First-principles data

compound	system	functional	remark	adsorption energy (against half a free Al2Cl6 molecule) [eV]
AlCl3 adsorbed on α-cristobalite SiO2(101) with 4.9 Si-CH3 per nm²	coverage 0.61 per nm², intact	r²SCAN+rVV10	not checked against measurements	-0.10